DFT results

| formula | symmetry | system | theory | remark | electron effective mass [mₑ] | experimental value |
|---|---|---|---|---|---|---|
| C22H2F10O2S3 | P-1, No. 2 | - | HISS | doubtful | 8.90 | - |
| cinnabar (mercury(II) sulfide) | - | under +3% shear between [1-100] and [11-20] | MS0 | - | 0.72 | unstrained HgS (zinc blende, F-43m): electron mass = 0.05 m_e |
| YSc2Al2N5 | C2/m, No. 12 | (001) plane strained biaxially by +0.5% | DFT (PBEsol) | doubtful | 0.36 | - |
| lithium metatantalate | Cmmm, No. 65 | - | hybrid DFT (HSE06) | - | 0.51 | - |
| CaTiN2O8 | C2/m, No. 12 | - | DFT (PBEsol) | doubtful | 1.71 | - |
| C20H14S2 | P21/c | at 3 GPa | SCC-DFTB+LJ (tight binding) | doubtful | 5.45 | - |
| potassium hexafluororuthenate(V) | R-3, No. 148 | - | DFT (PBEsol) | doubtful | 5.25 | - |
| Mg4PbSiO8 | P3m1 | - | rMS-RPBEl | - | 0.48 | - |
| RbScTe2 | P6_3/mmc, No. 194 | - | hybrid DFT (HSE06) | - | 0.58 | - |
| Zn2AlNO2 | Cmc21 | - | WC | - | 0.25 | - |
| C3H8ClNO4 | P21/c | at 1 GPa | r2SCAN+D3(BJ) | - | 1.26 | - |
| Y6ScBN8 | P2/m, No. 10 | - | DFT (r2SCAN) | - | 0.24 | - |